- TaNbO5 [Pm], -1.5% uniaxial strain along [001]: DFT-PBE cell parameter a 3.881 Å, b-axis lattice constant 3.877 Å, unit-cell parameter c 6.736 Å, density 5.978 g cm⁻³, average nearest-neighbor distance 1.929 Å, min. Nb–1NN distance 1.872 Å
- fluorite-type germanium dioxide: DFT-PBE E$_{form}$ -0.91 eV atom⁻¹ [experiment: GeO2 (phase not stated): formation enthalpy = -580 kJ/mol (298 K)]